First-principles data

| Crystal | Case | Method | Remark | Result |
|---|---|---|---|---|
| aqueous ClO⁻ oxidation of the corner SiH-Si bond on an H-terminated Si10 cage representing Si(111) | extra explicit H2O: 3, etchant: 1 mol/L, reaction type: multistep oxidation | ωB97M-V/SMD//B3LYP-D4 | this method missed its lab check; the change with temperature is unreliable; only the oxidant's O transfer was searched, and its Cl transfer may be much faster | Gibbs free energy barrier at 80 °C (largest rise from the reactants or any preceding minimum) 71.4 kJ mol⁻¹; log10 k (Eyring, per bond, k in s⁻¹, 80 °C, 1 M etchant) 2.3 |
| the aqueous cleavage of the Si-Ge bond of SiH3-GeH3 (a cluster model of SiGe) by OH⁻ with N(CH3)4⁺ | 3 further explicit waters, etchant at 1 mol/L, its parts already together, associative path | ωB97M-V/SMD//B3LYP-D4 | this method missed its lab check; the change with temperature is unreliable; ωB97M-V's barriers for Ge and SiGe are far above those from measured etch rates | Gibbs free energy barrier at 80 °C (largest rise from the reactants or any preceding minimum) 56.0 kJ mol⁻¹; log10 of the Eyring rate constant per bond (s⁻¹) at 80 °C and 1 M preassociated etchant 4.6 |
| Ge–Ge oxidation in GeH<sub>2</sub>(OH)–GeH<sub>3</sub> (Ge cluster model) by ClO⁻(aq) | extra explicit H2O: 3, etchant: 1 mol/L, reaction type: multistep oxidation | ωB97M-V/SMD//B3LYP-D4 | this method missed its lab check; the change with temperature is unreliable; only the oxidant's O transfer was searched, and its Cl transfer may be much faster; ωB97M-V's barriers for Ge and SiGe are far above those from measured etch rates | Gibbs free energy barrier at 80 °C (largest rise from the reactants or any preceding minimum) 105.7 kJ mol⁻¹; log10 k (Eyring, per bond, k in s⁻¹, 80 °C, 1 M etchant) -2.8 |
| aqueous cleavage of the Si-F bond of Si(SiH3)3-F (a cluster model of silicon after a halogen's etch) by HO2⁻ (keeping its O-O bond) | 3 extra explicit H2O, [etchant] = 1 M, associative pathway | ωB97M-V/SMD//B3LYP-D4 | this method missed its lab check; the change with temperature is unreliable; another of the molecules may react from a side branch more easily | Gibbs free energy barrier at 80 °C (largest rise from the reactants or any preceding minimum) 42.1 kJ mol⁻¹ |